{"compound": "the reaction CH3F* → CH3* + F* on Si-terminated tetragonal MoSi2(112)", "method": "RPBE//rev-vdW-DF2", "remark": "a structure isn't fully relaxed", "barrier height from the adsorbed reactant to the transition state [eV]": 0.60, "transition-state energy referenced to the vapour-phase reactant [eV]": 0.67}